B4N3P (P-6m2, No. 187) by PBE+D3(BJ) (remark: without LO-TO splitting) -> highest Γ-point phonon frequency 1659 cm⁻¹
PbSnO3 (P4mm), on the lattice of PbTiO3 by LDA (remark: without LO-TO splitting) -> highest Γ-point phonon frequency 859 cm⁻¹